DFT results

formula  symmetry  method  result
rock-salt CsF  Fm-3m  HSE06@PBE  calculated smallest valence-to-conduction band gap at the same k-point 7.689 eV
ordered W0.5Mo0.5Si2  Cmmm  DFT-LDA  DOS near E_F (about ±0.2 eV) 0.082 states/eV per atom